Simulation summary

Calculations on the reaction C4H10O3P* + H2 → BuPO3H2 + H* at a full inhibitor layer of butylphosphonic acid (bound by BuPO3H2 + OH* → PC4H10O3* + H2O; 3.4 per nm²) on amorphous SiO2 surface bearing 4.1 OH groups per nm² (1.45 nm² surface unit cell, gas-phase pressure of 10 Pa) with transition-state theory on r2SCAN+rVV10 (remark: this method missed its lab check on layers' densities and losses; one patch of a glass that a learned potential made; the loss may only thin the layer; the slab has a lower form) yield a log10 of the net turnover frequency in s⁻¹ at 150 °C, neglecting competing reactions of -14.9, a log10 of the net turnover frequency in s⁻¹ at 250 °C, neglecting competing reactions of -11.8, a log10 of the net turnover frequency in s⁻¹ at 350 °C, neglecting competing reactions of -9.7 and a log10 of the net turnover frequency in s⁻¹ at 450 °C, neglecting competing reactions of -8.3.
Calculations on the reaction N-H* + SiH3(NSi2H6) → N-SiH2(NSi2H6)* + H2 on amorphous Si3N4 surface with 4.3 NH2 nm⁻² and 4.3 NH nm⁻² (1.16 nm² surface unit cell, gas-phase pressure of 10 Pa) with transition-state theory on ωB97M-V//r2SCAN+rVV10 (remark: r2SCAN+rVV10 missed its lab check on sticking probabilities; a lower path may exist; an unconfirmed saddle; its edge-sharing tetrahedra may be unusually reactive; one patch of a glass that a learned potential made; the slab has a lower form; with estimated vibrations) yield a log10 of the net turnover frequency in s⁻¹ at 150 °C, neglecting competing reactions of -6.8, a log10 of the net turnover frequency in s⁻¹ at 250 °C, neglecting competing reactions of -5.7, a log10 of the net turnover frequency in s⁻¹ at 350 °C, neglecting competing reactions of -5.0 and a log10 of the net turnover frequency in s⁻¹ at 450 °C, neglecting competing reactions of -4.5.
With transition-state theory on r2SCAN+rVV10, we obtain for the reaction Ru(tmm)(CO)3 → C7H5O3Ru* + H* (by C-H scission; Ru(tmm)(CO)3 = tricarbonyl(trimethylenemethane)ruthenium) at a full inhibitor layer of trimethylamine (bound by NMe3 → C3H8N* + ½ H2; 3.2 per nm²) on clean (0001) facet of Ru (1.57 nm² surface unit cell, gas-phase pressure of 10 Pa) (remark: not checked against measurements; assumes that the H is carried off; with estimated vibrations) a log10 of the net turnover frequency in s⁻¹ at 150 °C, neglecting competing reactions of -6.7, a log10 of the net turnover frequency in s⁻¹ at 250 °C, neglecting competing reactions of -5.7 and a log10 of the net turnover frequency in s⁻¹ at 350 °C, neglecting competing reactions of -4.9.